{"compound": "TiMn₂Co₆As₆", "space_group": "#148", "method": "SevenNet-l3i5 (machine-learned potential)", "Hill shear modulus [GPa]": 19.72, "aggregate Young's modulus Y (VRH) [GPa]": 54.62, "maximum phonon frequency at Γ (simulation cell) [cm^-1]": 284.4, "ΔE_mix vs. P3̄m1 TiCo₂As₂ and P3̄m1 MnCo₂As₂ [meV/atom]": -0.648, "Poisson's ratio (Voigt–Reuss–Hill average)": 0.385, "speed of sound (longitudinal, polycrystalline) [km/s]": 3.804}
{"compound": "NbV4Pt5", "space_group": "P4/mmm", "system": "(110) surface, 7.6 Å film", "method": "MACE-MPA-0 (machine-learned potential)", "γ_surf [J m-2]": 2.4}
{"compound": "YScSb₂", "space_group": "#59", "method": "PET-MAD-S 1.6 (machine-learned potential)", "Hill shear modulus [GPa]": 35.62, "aggregate Young's modulus Y (VRH) [GPa]": 89.57, "Poisson's ratio (Voigt–Reuss–Hill average)": 0.257, "speed of sound (longitudinal, polycrystalline) [km/s]": 4.389, "aggregate shear-wave velocity V_S [km/s]": 2.509, "elastic-constant Debye temperature T_D [K]": 274.3}
{"compound": "CuAlTe₂ (copper aluminum ditelluride)", "system": "neutral tellurium-site vacancy (V_Te) (site 1 of 2) in a sheet, supercell of 36 atoms", "method": "PBEsol", "electron affinity (EA) [eV]": 3.6}
{"compound": "PdS (palladium sulfide)", "space_group": "#131", "system": "(101) facet, thickness t = 15.1 Å", "method": "r2SCAN", "γ_surf [J m-2]": 0.7}
{"compound": "TiTaO4", "space_group": "P2/c", "method": "HSE06", "remark": "doubtful", "computed band gap E_g [eV]": 1.6}
{"compound": "FePt₄", "space_group": "#166", "system": "(101̄1) facet, thickness t = 9.4 Å", "method": "MEAM (force field)", "γ_surf [J m-2]": 2.3}
{"compound": "MnFe₃Ni₂", "space_group": "#99", "method": "PBEsol", "elastic constant C44 [GPa]": 119.5, "maximum atom-resolved spin moment [μB]": 3.047}
{"compound": "Na2CrO4", "space_group": "I-42m", "system": "(100) surface, 11.0 Å film", "method": "HSE06", "electron affinity (EA) [eV]": 3.3}
{"compound": "Co₂Cu₃AgAl₄", "space_group": "#38", "method": "PBEsol", "mean interatomic distance between silver and its 12 nearest neighbouring atoms [Å]": 2.673}
{"compound": "DyCuSb2", "space_group": "P4/nmm", "method": "SevenNet-l3i5 (machine-learned potential)", "elastic constant C44 [GPa]": 24.62, "Poisson's ratio (Voigt–Reuss–Hill average)": 0.351, "speed of sound (longitudinal, polycrystalline) [km/s]": 3.482, "aggregate shear-wave velocity V_S [km/s]": 1.669, "elastic-constant Debye temperature T_D [K]": 196.8}
{"compound": "CrPt₂Ni", "space_group": "#123", "method": "HSE06", "ΔH_f [eV/atom]": -0.4}